Computed values

O5SeW2 (#139) by PET-OMAD-S (machine-learned potential) -> K0 196 GPa
H5InK2 (#123) by LDA -> volume per atom 15.9 Å³ per atom
HgTe5Zn4 (#119), at 6 GPa by TM -> volume per atom 26.5 Å³ per atom
GaCl (Cmcm), -0.8% uniaxial strain along [001] by rVV10 -> minimum optical phonon frequency ω_min at the Γ point (imaginary modes negative) 45.22 1/cm